Calculated properties

Task: estimate the RPBE result for S at the grain boundary of a Σ13 (431)[-111] symmetric tilt bicrystal of bcc Mo (solute coverage of 0.99 nm⁻²) (remark: the same calculation in r2SCAN missed its lab check).
Answer: segregation energy at the most favorable segregation site, referenced to the lowest-energy bulk Mo site (negative means segregation is favorable) -1.83 eV